DFT results

* amorphous SiO2 with 4.1 OH per nm², reaction Ru(dmbd)(CO)3 → Ru(dmbd)(CO)2* + CO (Ru(dmbd)(CO)3 = tricarbonyl(2,3-dimethylbutadiene)ruthenium) at a full inhibitor layer of acetic acid (bound by AcOH + OH* → C2H3O2* + H2O; 3.4 per nm²), less one molecule per cell,, 1.45 nm² cell, gas at 10 Pa: transition-state theory on rev-vdW-DF2//r²SCAN+rVV10 (remark: not checked against measurements; one patch of a glass that a learned potential made; the slab has a lower form; with estimated vibrations) log10 of the net rate per site in s⁻¹, ignoring competing reactions (150 °C) -16.1, log10 of the net rate per site in s⁻¹, ignoring competing reactions (250 °C) -13.4, log10 of the net rate per site in s⁻¹, ignoring competing reactions (350 °C) -11.5